Computed values

Aniline adsorbed on α-cristobalite SiO2(101) surface with 4.9 Cl atoms per nm² (surface cell area 1.63 nm²) was studied in HSE06-D3(BJ)//r²SCAN+rVV10 (remark: not checked against measurements), where its molecular adsorption energy (negative if bound) equals -0.48 eV.